Simulation summary

| Formula | System | Theory | Remark | Result |
|---|---|---|---|---|
| germanium (100) surface, 2×1 dimer reconstruction, with one hydrogen atom on each dimer atom | inhibitor layer of (dimethylamino)trimethylsilane (bound by SiMe3(NMe2) + H* → SiC3H9* + C2H7N), slab cell with a surface area of 1.28 nm² | optB88-vdW//r2SCAN+rVV10 | r2SCAN+rVV10 missed its lab check on layers' densities and losses; this layer may not form | reaction energy per added molecule (from 0 to 0.8 per nm²) -0.19 eV; reaction energy per added molecule (from 0.8 to 1.6 per nm²) -0.26 eV; reaction energy per added molecule (from 1.6 to 2.3 per nm²) 0.10 eV |
| bare TiN(100) | inhibitor layer of butylamine (bound by BuNH2 → C4H10N* + ½ H2), 1.78 nm² cell | optB88-vdW//r2SCAN+rVV10 | r2SCAN+rVV10 missed its lab check on layers' densities and losses | reaction energy per added molecule (from 3.9 to 4.5 per nm²) -0.99 eV; reaction energy per added molecule (from 4.5 to 5 per nm²) -1.25 eV; reaction energy per added molecule (from 5 to 5.6 per nm²) -1.08 eV |
| Mo (110), bare | inhibitor layer of (dimethylamino)dimethyl(octyl)silane (bound by SiMe2(nOct)(NMe2) → SiC12H28N* + ½ H2), slab cell with a surface area of 1.54 nm² | r2SCAN+rVV10 | this method missed its lab check on layers' densities and losses | reaction energy per added molecule (from 0 to 0.7 per nm²) -2.34 eV; reaction energy per added molecule (from 0.7 to 1.3 per nm²) -1.85 eV; reaction energy per added molecule (from 1.3 to 2 per nm²) -0.83 eV; reaction energy per added molecule (from 2 to 2.6 per nm²) -0.91 eV; reaction energy per added molecule (from 2.6 to 3.3 per nm²) 3.67 eV |
| OH-terminated amorphous HfO₂ (6.7 OH nm⁻²) | inhibitor layer of trimethylamine (bound by NMe3 → NMe3*), slab cell with a surface area of 1.19 nm² | optB88-vdW//r2SCAN+rVV10 | r2SCAN+rVV10 missed its lab check on layers' densities and losses; one patch of a glass that a learned potential made; this layer may not form | reaction energy per added molecule (from 0 to 0.8 per nm²) -1.20 eV |
| amorphous WO₃ with 4.1 OH/nm² (model of the native oxide on W) | inhibitor layer of trimethoxy(propyl)silane (bound by Si(nPr)(OMe)3 + H* → SiC5H13O2* + CH4O), slab cell with a surface area of 1.46 nm² | rev-vdW-DF2//r2SCAN+rVV10 | r2SCAN+rVV10 missed its lab check on layers' densities and losses; one patch of a glass that a learned potential made | reaction energy per added molecule (from 0 to 0.7 per nm²) -0.84 eV; reaction energy per added molecule (from 0.7 to 1.4 per nm²) -0.51 eV; reaction energy per added molecule (from 1.4 to 2 per nm²) -0.59 eV; reaction energy per added molecule (from 2 to 2.7 per nm²) 0.43 eV |
| methylated amorphous SiO₂ with 2.8 × 10¹⁴ Si-CH₃/cm² and 1.4 × 10¹⁴ OH/cm² (SiOCH model) | inhibitor layer of phenylphosphonic acid (bound by PhPO3H2 + OH* → PC6H6O3* + H2O), slab cell with a surface area of 1.45 nm² | r2SCAN+rVV10 | this method missed its lab check on layers' densities and losses; another form might fill its gaps; one patch of a glass that a learned potential made; the slab may have a lower form; this layer may not form | reaction energy per added molecule (from 0 to 0.7 per nm²) -0.61 eV; reaction energy per added molecule (from 0.7 to 1.4 per nm²) 0.47 eV |
| OH-terminated amorphous Al₂O₃ (7.2 OH nm⁻²) | inhibitor layer of trimethoxy(phenyl)silane (bound by SiPh(OMe)3 + H* → SiC8H11O2* + CH4O), slab cell with a surface area of 1.11 nm² | HSE06-D3(BJ)//r2SCAN+rVV10 | r2SCAN+rVV10 missed its lab check on layers' densities and losses; one patch of a glass that a learned potential made; sensitive to the site; the full layer is bonded otherwise than a lone molecule; the slab has a lower form | reaction energy per added molecule (from 1.8 to 2.7 per nm²) -0.38 eV; reaction energy per added molecule (from 2.7 to 3.6 per nm²) 0.65 eV |
| bare (0001)-oriented ruthenium surface | ordered monolayer of the phosphonic acid C11H25O3P (R-PO(OH)2 → RPO3H* + ½ H2, R = undecyl) | rev-vdW-DF2 | not checked against measurements; a small difference, which magnifies errors | reaction energy per added molecule (on going from 3.17 to 3.97 per nm², negative if favourable) -3.2 eV; reaction energy per added molecule (on going from 3.97 to 4.54 per nm², negative if favourable) -3.4 eV |
| W (110), bare | inhibitor layer of imidazole (bound by imidazole → C3H3N2* + ½ H2), slab cell with a surface area of 1.48 nm² | rev-vdW-DF2//r2SCAN+rVV10 | r2SCAN+rVV10 missed its lab check on layers' densities and losses | reaction energy per added molecule (from 4 to 4.7 per nm²) -1.41 eV; reaction energy per added molecule (from 4.7 to 5.4 per nm²) -0.86 eV; reaction energy per added molecule (from 5.4 to 6.1 per nm²) -0.49 eV; reaction energy per added molecule (from 6.1 to 6.7 per nm²) 0.97 eV |
| bare (111)-oriented rhodium surface | ordered monolayer of the phosphonic acid C12H27O3P (R-PO(OH)2 → RPO3H* + ½ H2, R = dodecyl) | r2SCAN+rVV10 on rev-vdW-DF2 geometries | not checked against measurements; a small difference, which magnifies errors | reaction energy per added molecule (on going from 3.22 to 4.02 per nm², negative if favourable) -2.9 eV; reaction energy per added molecule (on going from 4.02 to 4.60 per nm², negative if favourable) -2.3 eV |
| unmodified Cu₂O (111) surface | ordered monolayer of the alcohol C18H38O (R-OH → RO* + H*, R = octadecyl, H* on a surface anion) | optB88-vdW on rev-vdW-DF2 geometries | not checked against measurements; a non-stoichiometric surface may be more stable; a small difference, which magnifies errors; at one density or more, not every molecule is bonded to the surface; at one density or more, protons moved, so the layer isn't quite the equation's product; at one density or more, includes a rearrangement of the surface | reaction energy per added molecule (on going from 3.23 to 4.84 per nm², negative if favourable) -3.1 eV |
| wurtzite CoO(0001) with 5.7 bridging OH per nm² (a model of cobalt's native oxide) | inhibitor layer of acetic acid (bound by AcOH + OH* → C2H3O2* + H2O), 1.40 nm² cell | rev-vdW-DF2//r2SCAN+rVV10 | r2SCAN+rVV10 missed its lab check on layers' densities and losses; this method nearly closes the oxide's gap | reaction energy per added molecule (from 0 to 0.7 per nm²) -0.84 eV; reaction energy per added molecule (from 0.7 to 1.4 per nm²) -0.88 eV; reaction energy per added molecule (from 1.4 to 2.1 per nm²) -0.85 eV; reaction energy per added molecule (from 2.1 to 2.8 per nm²) -0.96 eV; reaction energy per added molecule (from 2.8 to 3.6 per nm²) -0.92 eV; reaction energy per added molecule (from 3.6 to 4.3 per nm²) -0.95 eV |
| Cu (111), bare | inhibitor layer of trimethylamine (bound by NMe3 → C3H8N* + ½ H2), slab cell with a surface area of 1.48 nm² | rev-vdW-DF2//r2SCAN+rVV10 | r2SCAN+rVV10 missed its lab check on layers' densities and losses; the full layer is unfavourable at 200 °C and 100 Pa; this layer may not form | reaction energy per added molecule (from 2 to 2.7 per nm²) 0.52 eV; reaction energy per added molecule (from 2.7 to 3.4 per nm²) 1.04 eV |
| hydroxylated (0001) face of hexagonal La₂O₃ at an areal OH density of 10.0 nm⁻² | inhibitor layer of aniline (bound by aniline + OH* → C6H6N* + H2O), slab cell with a surface area of 1.20 nm² | ωB97M-V//r2SCAN+rVV10 | r2SCAN+rVV10 missed its lab check on layers' densities and losses; sensitive to the site; the slab has a lower form | reaction energy per added molecule (from 0 to 0.8 per nm²) 0.16 eV; reaction energy per added molecule (from 0.8 to 1.7 per nm²) 0.27 eV; reaction energy per added molecule (from 1.7 to 2.5 per nm²) 0.28 eV |
| bare Ag(111) | ordered monolayer of the carboxylic acid C13H26O2 (R-COOH → RCOO* + ½ H2, R = dodecyl) | rev-vdW-DF2 | not checked against measurements; a small difference, which magnifies errors | reaction energy per added molecule (on going from 3.97 to 4.63 per nm², negative if favourable) -0.9 eV; reaction energy per added molecule (on going from 4.63 to 5.56 per nm², negative if favourable) -1.6 eV |
| clean monoclinic ZrO₂(1̄11) | ordered monolayer of the sulfonic acid C8H18O3S (R-SO3H → RSO3* + H*, R = octyl, H* on a surface anion) | rev-vdW-DF2 | not checked against measurements; a small difference, which magnifies errors | reaction energy per added molecule (on going from 2.25 to 4.51 per nm², negative if favourable) -2.0 eV |
| bare rutile TiO2(110) | ordered monolayer of the thiol C4H10S (R-SH → RS* + H*, R = butyl, H* on a surface anion) | rev-vdW-DF2 | not checked against measurements; sensitive to the slab's thickness; a small difference, which magnifies errors; at one density or more, protons moved, so the layer isn't quite the equation's product | reaction energy per added molecule (on going from 2.61 to 3.49 per nm², negative if favourable) -1.3 eV |
| Co (0001), bare | inhibitor layer of ethanol (bound by EtOH → C2H5O* + ½ H2), slab cell with a surface area of 1.47 nm² | rev-vdW-DF2//r2SCAN+rVV10 | r2SCAN+rVV10 missed its lab check on layers' densities and losses | reaction energy per added molecule (from 4.1 to 4.8 per nm²) -0.52 eV; reaction energy per added molecule (from 4.8 to 5.4 per nm²) -0.49 eV; reaction energy per added molecule (from 5.4 to 6.1 per nm²) 0.29 eV |
| a-Si₃N₄ with 4.3 F/nm² and 4.3 NH/nm² | inhibitor layer of butanethiol (bound by BuSH → C4H9S* + H*, opening a bond of the surface), slab cell with a surface area of 1.16 nm² | HSE06-D3(BJ)//r2SCAN+rVV10 | r2SCAN+rVV10 missed its lab check on layers' densities and losses; one patch of a glass that a learned potential made; sensitive to the site; the slab has a lower form; this layer may not form | reaction energy per added molecule (from 0 to 0.9 per nm²) -1.76 eV; reaction energy per added molecule (from 0.9 to 1.7 per nm²) -1.19 eV; reaction energy per added molecule (from 1.7 to 2.6 per nm²) -0.34 eV |
| bare Pt(111) | ordered monolayer of the thiol C12H10S (R-SH → RS* + ½ H2, R = biphenyl-4-yl) | rev-vdW-DF2 | not checked against measurements; a small difference, which magnifies errors | reaction energy per added molecule (on going from 3.75 to 4.28 per nm², negative if favourable) -1.1 eV; reaction energy per added molecule (on going from 4.28 to 5.00 per nm², negative if favourable) 0.2 eV |